DFT results

Crystal & Case & Functional & Remark & ¹⁷O quadrupolar coupling constant C_Q [MHz] & EFG asymmetry parameter η \\
\hline
low-density a-InGaZnO$_4$ (ρ = 4.75 g/cm³) & O atom (bonded to 4 Zn; 2.76 Å from the defect) at an O vacancy holding two H (charge +2; as one H on metal and a hydroxyl; the missing O was bonded to 2 In and 1 Zn; nearest metals In at 2.0 Å, Zn at 2.5 Å, Zn at 2.8 Å, Zn at 3.7 Å and Ga at 4.0 Å) & r2SCAN & such values missed their lab check; a learned potential made the glass; includes a lasting rearrangement of the glass & 2.32 & 0.76 \\